DFT results

Calculations on a free-standing (100) slab of polar orthorhombic (Pca21) Hf0.5Zr0.5O2 with 6 cation layers (c as the polar axis, Hf layers alternating with Zr layers, each surface carrying 1 adsorbed HF per 26 Å²) with PBEsol on r2SCAN+rVV10 geometries (remark: not checked against measurements) yield a surface energy per unit area (mean of both faces, relative to the crystal and free HF at 0 K) of 0.09 J m-2, an E − E_ref (ref.: bulk monoclinic P21/c with isolated HF at 0 K) of 78.8 meV per cation, an E(parent bulk) − E(monoclinic P21/c bulk) of 55.2 meV per cation and an adsorption energy per HF relative to the bare film (negative if favorable) of -2.316 eV.
Calculations on an isolated AlN(10-10) slab of 3 cation planes built from the P6_3mc wurtzite phase (pristine surface) with one-shot HSE06 on r2SCAN+rVV10 orbitals and geometries (remark: not checked against measurements; it may have no barrier to the lower form; only metastable) yield a surface energy per unit area (mean of both faces) of 2.34 J m-2 and an energy relative to bulk wurtzite (P63mc) of 750.1 meV per cation.
Calculations on a free-standing rutile (P42/mnm) TiO2(100) slab with 6 cation layers (2×2 cell, with 1 × (O replaced by 2 F) on each face per 54 Å² cell) with PBEsol on r2SCAN+rVV10 geometries (remark: not checked against measurements) yield a surface energy per unit area (mean of both faces, relative to the crystal and free HF and H2O at 0 K) of 0.40 J m-2, a reaction energy relative to the bare film per O replaced by 2 F, consuming HF and releasing H2O (negative if favorable) of -1.404 eV and a magnitude of the vacuum-level step across the film of 0.03 eV.
Calculations on a t-HfO2 (001) slab in vacuum (P42/nmc, 8 cation layers) (indices in the a, b, c = 3.6, 3.6, 5.2 Å setting, adsorbate-free) with PBEsol on r2SCAN+rVV10 geometries (remark: not checked against measurements) yield a surface energy per unit area (mean of both faces) of 1.45 J m-2, a ΔE vs. bulk monoclinic (P21/c) of 421.7 meV per cation, an E(parent bulk) − E(monoclinic P21/c bulk) of 134.8 meV per cation and a magnitude of the vacuum-level step across the film of 0.00 eV.